Calculated properties

Q: What does r²SCAN give for the gallium aluminum oxide Ga3AlO6 (R-3)?
A: The formation enthalpy is -2.37 eV per atom.

Task: estimate the r²SCAN result for the rubidium aluminum germanide RbAl2Ge2 (P-3m1).
Answer: calculated density 3.63 g/cc, formation energy with respect to competing phases 30 meV per atom, cohesive energy E_c 3.28 eV per atom and N(E_F) 0.34 per eV per atom

Q: What does r²SCAN give for Zr2AlC MAX phase?
A: The formation enthalpy is -0.74 eV per atom.

Task: estimate the r2SCAN+rVV10 result for Cs2S2O6 (P63mc).
Answer: formation enthalpy -1.83 eV per atom